DFT results

PBE+U gives Gd2IrSi3 (space group P6/mmm) a ΔHf of -0.89 eV/atom.